DFT results

- Fe3Al, (10-10) film, about 9 Å thick ({10-10} on the underlying hexagonal axes): MS-B86bl magnetization M 1.73 Bohr magnetons per atom